DFT results

tetragonal AlRu₂Mg₂ in I4/mmm was studied in r²SCAN, for the best-conducting or the mean polarisation (remark: above a zero of ε1 at 3.07 eV that is too damped to count), where its lowest plasmon excitation energy (polarization-averaged or polarized along the best-conducting direction) equals 18.62 eV.
Experiment gives SrTiO3 (perovskite, Pm-3m) an electronic permittivity of 5.2. Within r²SCAN, rhombohedral STO in R3m is found to have an electronic part of the relative permittivity (εel) of 5.49, a min. optical phonon freq. (Γ point) of 83 cm-1 and an ω_max(Γ) with LO–TO splitting of 777 cm-1.
Within r²SCAN+rVV10, tetragonal Ga₃FeAs₄ in P4̄m2 is found to have an E_form of -0.3 eV atom⁻¹.
Within r²SCAN, cubic Hg₃Li in Fm3̄m is found to have a mass density of 11.57 g/cc, a cohesive energy Ec of 0.92 eV atom⁻¹ and a DOS at the Fermi level of 0.263 per eV per atom.
Within r²SCAN, cubic IrNaSi in P2₁3 is found to have a net magnetization of 0.0 Bohr magnetons per atom.
Tl2I3Br in Cmcm was studied in r²SCAN+rVV10, where its calculated Eg (direct) equals 1.62 eV.
Within PBEsol, hexagonal Zr₂BCl in P6₃/mmc is found to have an electron-phonon resistivity at room temperature along the direction of highest conductivity of 19.61 μΩ cm, a resistivity anisotropy ρ_max/ρ_min of 1.79, a phonon-limited electrical resistivity at 77 K from the Ziman formula of 2.59 μΩ cm, a phonon-limited (1/ρ)(dρ/dT) at room temperature of 0.40 % per K, a τ_Drude(300 K) of 21.5 fs and a Drude plasma frequency ωp from PBEsol of 3.14 eV.
tetragonal HfGeTe in P4/nmm was studied in r²SCAN, where its r2SCAN resistivity of a square wire of width 8 nm at room temperature equals 34.0 μΩ cm.
cubic RhBiBa₂O₆ in Fm3̄m was studied in r²SCAN, where its largest atomic magnetic moment equals 0.93 μ_B, its magnetisation μ0M equals 0.15 T, its Fermi-level spin polarization magnitude equals 92 % and its ferromagnetic stabilization energy relative to the lowest competing magnetic order equals 16 meV per magnetic atom.
Within a learned potential, which relaxed it where DFT didn't, trigonal Rh₂NbB₂ in P3₁21 is found to have a volume of the structure optimised with an ML potential alone of 11.63 Å^3/atom, a formation energy from geometry optimization with a machine learning interatomic potential alone of -0.304 eV atom⁻¹ and an energy above the convex hull after relaxation with a machine-learned potential alone of 289 meV per atom.
triclinic MoTaRbO₆ in P1 was studied in r²SCAN, where its static dielectric constant κ equals 83.
Ba2NiTiO5 in P4/mmm was studied in r²SCAN+rVV10, where its mass density equals 6.21 g/cc and its cohesive energy Ec equals 5.92 eV atom⁻¹.